pre-reaction complex of the gas-phase insertion BCl₃ + SiHCl → BCl₂SiHCl₂, spin singlet by ωB97X-D3(BJ) -> B-Cl distance (bond that the reaction breaks) 1.95 Å, B-Cl Mayer bond order (bond that the reaction breaks) 0.78, B-Si distance (bond that the reaction forms) 2.52 Å, B-Si Mayer bond order (bond that the reaction forms) 0.17, Si-Cl distance (bond that the reaction forms) 2.29 Å, Si-Cl Mayer bond order (bond that the reaction forms) 0.69